First-principles data

monoclinic ZrO₂, Ga at the Zr position paired with Nb at the Zr position (Ga_{Zr}–Nb_{Zr}), charge -1, spin 1/2, about C1 symmetry, nucleus: O with 3 Zr at 2.15 to 2.27 Å and 1 Nb at 2.25 Å, 2.25 Å from the atom with the most spin / r2SCAN on HSE06 geometries (remark: in a test radical the isotropic part was over 25% off the all-electron value) / isotropic ¹⁷O HFCC -1.75 MHz / anisotropic part b of the ¹⁷O hyperfine interaction (A∥ = a_iso + 2b) -2.48 MHz
MgO, Al at the Mg position paired with a vacancy on the Mg sublattice (Al_{Mg}–V_{Mg}), charge 0, spin 1/2, about Cs symmetry, nucleus: O with 6 Mg at 2.08 to 2.14 Å, 2.94 Å from the atom with the most spin, mean of 2 alike / PBEsol on HSE06 geometries (remark: HSE06, which gave the structure, may spread the hole too far; its structure isn't quite that of the measured centre) / isotropic ¹⁷O HFCC -0.92 MHz / anisotropic part b of the ¹⁷O hyperfine interaction (A∥ = a_iso + 2b) -5.24 MHz / ¹⁷O nuclear quadrupole coupling e²Qq/h -0.57 MHz / Voronoi spin population of the atom 0.032 electrons
monoclinic Ga₂O₃, Ca at the Ga position paired with Hf at the Ga position (Ca_{Ga}–Hf_{Ga}), charge +1, spin 1/2, on the Ga site with 6 O at a mean 2.00 Å and the Ga site with 6 O at a mean 2.00 Å, about C1 symmetry, nucleus: O with 3 Ga at 1.86 to 1.95 Å, 2.75 Å from the atom with the most spin / DD-PBE0 on HSE06 geometries / isotropic ¹⁷O HFCC -9.02 MHz / anisotropic part b of the ¹⁷O hyperfine interaction (A∥ = a_iso + 2b) -7.54 MHz / ¹⁷O nuclear quadrupole coupling e²Qq/h 6.74 MHz / Voronoi spin population of the atom 0.040 electrons
monoclinic HfO2 (P21/c), Nb on Hf's site next to Sc on Hf's site, charge +1, spin 1/2, about C1 symmetry, nucleus: O with 2 Hf at 2.15 to 2.23 Å and 1 Sc at 2.19 Å, with the most spin / DD-PBE0 on HSE06 geometries / isotropic ¹⁷O HFCC -41.9 MHz / anisotropic part b of the ¹⁷O hyperfine interaction (A∥ = a_iso + 2b) -119 MHz / ¹⁷O nuclear quadrupole coupling e²Qq/h -14.0 MHz / Voronoi spin population of the atom 0.798 electrons
wurtzite ZnO (P63mc), Pd on Zn's site, charge 0, spin 1, about Cs symmetry, nucleus: O with 4 Zn at 1.98 to 2.00 Å, 3.06 Å from the atom with the most spin / PBEsol on HSE06 geometries / isotropic ¹⁷O HFCC -6.95 MHz / anisotropic part b of the ¹⁷O hyperfine interaction (A∥ = a_iso + 2b) -1.33 MHz / ¹⁷O nuclear quadrupole coupling e²Qq/h 0.17 MHz / Voronoi spin population of the atom 0.020 electrons
α-Al2O3 (R-3c), Mg on Al's site next to Si on Al's site, charge -1, spin 1/2, about C1 symmetry, nucleus: O with 1 Si at 1.73 Å and 3 Al at 1.89 to 2.09 Å, 1.73 Å from the atom with the most spin / r2SCAN on HSE06 geometries (remark: this charge is never the stable one; in a test radical the isotropic part was over 25% off the all-electron value) / isotropic ¹⁷O HFCC -88.5 MHz / anisotropic part b of the ¹⁷O hyperfine interaction (A∥ = a_iso + 2b) -6.89 MHz
A-type La₂O₃, Al at the La position paired with a native O interstitial (Al_{La}–Oᵢ), charge +1, spin 1/2, about C1 symmetry, nucleus: O with 1 Al at 1.83 Å and 3 La at 2.49 to 2.58 Å, 2.4 Å from the atom with the most spin / PBEsol on HSE06 geometries / isotropic ¹⁷O HFCC -19.2 MHz / anisotropic part b of the ¹⁷O hyperfine interaction (A∥ = a_iso + 2b) -22.5 MHz / ¹⁷O nuclear quadrupole coupling e²Qq/h -1.51 MHz / Voronoi spin population of the atom 0.145 electrons
rutile TiO₂ (P4₂/mnm, no. 136), Os at the Ti position (Os_{Ti}), charge 0, spin 1, about D2h symmetry, nucleus: O with 3 Ti at 1.94 to 1.98 Å, 4.59 Å from the atom with the most spin, mean of 8 alike / PBEsol on HSE06 geometries / isotropic ¹⁷O HFCC -0.09 MHz / anisotropic part b of the ¹⁷O hyperfine interaction (A∥ = a_iso + 2b) -0.38 MHz / ¹⁷O nuclear quadrupole coupling e²Qq/h 1.03 MHz / Voronoi spin population of the atom 0.004 electrons
zircon (ZrSiO₄), P at the Si position (P_{Si}), charge -2, spin 1/2, about C1 symmetry, nucleus: O with 1 Si at 1.66 Å and 2 Zr at 2.08 to 2.31 Å, 2.87 Å from the atom with the most spin / r2SCAN on HSE06 geometries (remark: this charge is never the stable one; in a test radical the isotropic part was over 25% off the all-electron value) / isotropic ¹⁷O HFCC -14.9 MHz / anisotropic part b of the ¹⁷O hyperfine interaction (A∥ = a_iso + 2b) -1.67 MHz
quartz (SiO₂) (P3₂21, no. 154), Zr at the Si position paired with Zr at the Si position (Zr_{Si}–Zr_{Si}), charge -1, spin 1/2, about C1 symmetry, nucleus: O with 1 Si at 1.59 Å and 1 Zr at 1.97 Å, 1.97 Å from the atom with the most spin / r2SCAN on HSE06 geometries (remark: a lower, rearranged state exists; in a test radical the isotropic part was over 25% off the all-electron value) / isotropic ¹⁷O HFCC -14.1 MHz / anisotropic part b of the ¹⁷O hyperfine interaction (A∥ = a_iso + 2b) -2.52 MHz
ordered Hf₀.₅Zr₀.₅O₂ (Pc, no. 7), F at the O position paired with W at the Hf position (F_{O}–W_{Hf}), polar orthorhombic phase, Hf and Zr in alternate (001) planes, charge -1, spin 1, on the O site with 2 Hf and 1 Zr at a mean 2.11 Å, about C1 symmetry, nucleus: O with 1 W at 2.05 Å, 1 Hf at 2.11 Å and 2 Zr at 2.13 to 2.22 Å, 2.05 Å from the atom with the most spin / PBEsol on HSE06 geometries / isotropic ¹⁷O HFCC 1.34 MHz / anisotropic part b of the ¹⁷O hyperfine interaction (A∥ = a_iso + 2b) 2.55 MHz / ¹⁷O nuclear quadrupole coupling e²Qq/h -1.79 MHz / Voronoi spin population of the atom 0.070 electrons
α-quartz GeO₂ (P3₁21, no. 152), F at the O position paired with Y at the Ge position (F_{O}–Y_{Ge}), charge -1, spin 1/2, about C1 symmetry, nucleus: O with 2 Ge at 1.73 to 1.78 Å, 1.78 Å from the atom with the most spin / DD-PBE0 on HSE06 geometries (remark: this charge is never the stable one) / isotropic ¹⁷O HFCC -59.6 MHz / anisotropic part b of the ¹⁷O hyperfine interaction (A∥ = a_iso + 2b) -8.26 MHz / ¹⁷O nuclear quadrupole coupling e²Qq/h -7.62 MHz / Voronoi spin population of the atom 0.051 electrons
tetragonal SrTiO₃ (I4/mcm, no. 140), Ag at the Ti position (Ag_{Ti}), charge -1, spin 1, about C1 symmetry, nucleus: O with 1 Ti at 1.84 Å, 1 Ag at 2.09 Å and 3 Sr at 2.57 to 2.77 Å, 2.09 Å from the atom with the most spin, mean of 3 alike / DD-PBE0 on HSE06 geometries (remark: some of the distortion may be the host's own) / isotropic ¹⁷O HFCC -37.6 MHz / anisotropic part b of the ¹⁷O hyperfine interaction (A∥ = a_iso + 2b) -12.5 MHz / ¹⁷O nuclear quadrupole coupling e²Qq/h -3.82 MHz / Voronoi spin population of the atom 0.146 electrons
C-type Y₂O₃, Cu at the Y position (Cu_{Y}), charge -1, spin 1/2, on the Y site with 6 O at a mean 2.28 Å, about C1 symmetry, nucleus: O with 1 Cu at 2.05 Å and 3 Y at 2.24 to 2.33 Å, 2.05 Å from the atom with the most spin / r2SCAN on HSE06 geometries (remark: in a test radical the isotropic part was over 25% off the all-electron value) / isotropic ¹⁷O HFCC -22.1 MHz / anisotropic part b of the ¹⁷O hyperfine interaction (A∥ = a_iso + 2b) -9.71 MHz
HfSiO4 (I41/amd), B on Si's site next to P on Si's site, charge +1, spin 1/2, about Cs symmetry, nucleus: O with 1 B at 1.62 Å and 2 Hf at 2.32 to 2.36 Å, with the most spin / DD-PBE0 on HSE06 geometries / isotropic ¹⁷O HFCC -56.1 MHz / anisotropic part b of the ¹⁷O hyperfine interaction (A∥ = a_iso + 2b) -130 MHz / ¹⁷O nuclear quadrupole coupling e²Qq/h -13.8 MHz / Voronoi spin population of the atom 0.877 electrons